DFT results

Ba3HfZrSnO9 (space group P3m1) by TASK => mean electron effective mass 0.90 electron masses
Rb₂HOCl (space group P2₁/m) by r2SCAN meta-GGA => mean electron effective mass 0.44 electron masses
copper scandium aluminum sulfide Cu₂ScAlS₄ (space group I4̄2m) by DFT (PBEsol) => mean electron effective mass 1.06 electron masses
Na2LiAg3C6 (space group R32) by DFT (PBEsol) => mean electron effective mass 0.40 electron masses
Cu2HgTiSe4 (space group I-42m) by r2SCAN meta-GGA (remark: doubtful) => mean electron effective mass 0.66 electron masses
MgSiF₆ (space group Fm3̄m) by N12 => mean electron effective mass 0.62 electron masses
Bi₄SSe₃Te₂ (space group R3m) by r²SCAN+D3(BJ) => mean electron effective mass 0.17 electron masses
gold aluminum sulfide AuAlS₂ (space group R3̄m) by rev-vdW-DF2 => mean electron effective mass 0.31 electron masses
CaMg3H4As4 (space group P2) by vdW-DF-cx => mean electron effective mass 0.17 electron masses
yttrium aluminum nitride YAlN₂ (space group P3m1) by DFT (PBEsol) => mean electron effective mass 0.25 electron masses
La2In3AgS8 (space group Imm2) by HSE06 hybrid DFT => mean electron effective mass 0.17 electron masses
barium platinum oxide Ba₃PtO₄ (space group I4/mmm) by MVS (remark: doubtful) => mean electron effective mass 0.53 electron masses
Al₄TeS₃ (space group Cm) by rVV10 (remark: doubtful) => mean electron effective mass 0.60 electron masses
cesium potassium calcium arsenide CsKCa₂As₂ (space group P4mm) by DFT (PBEsol) => mean electron effective mass 0.24 electron masses
BiTeS₂ (space group C2) by DFT-LDA (remark: doubtful: the gap is so narrow that the bands may be inverted) => mean electron effective mass 0.36 electron masses
MgZn₃O₂S₂ (space group Pmm2) by DFT (PBEsol) => mean electron effective mass 0.27 electron masses
CsSrH2F (space group P4/mmm) by r²SCAN+D3(BJ)-ATM => mean electron effective mass 0.46 electron masses
Sb₂S₂Te (space group R3m) by MGGAC => mean electron effective mass 0.51 electron masses
magnesium lithium indium sulfide Mg₂LiInS₄ (space group I4̄2m) by r2SCAN meta-GGA => mean electron effective mass 0.34 electron masses
LaLuCu₂O₂S₂ (space group P4mm) by r2SCAN meta-GGA => mean electron effective mass 0.35 electron masses
PtNi3O6 (space group R3) by MVS => mean electron effective mass 1.93 electron masses
vanadium rhodium germanide VRhGe (space group F4̄3m) by LDA (VWN) (remark: doubtful: the gap is so narrow that the bands may be inverted) => mean electron effective mass 0.31 electron masses
silver gold bismuth oxide AgAuBi₂O₄ (space group C2/m) by DFT (PBEsol) => mean electron effective mass 0.29 electron masses
Ba₄H₄At₃I (space group I4mm) by optB86b-vdW => mean electron effective mass 0.48 electron masses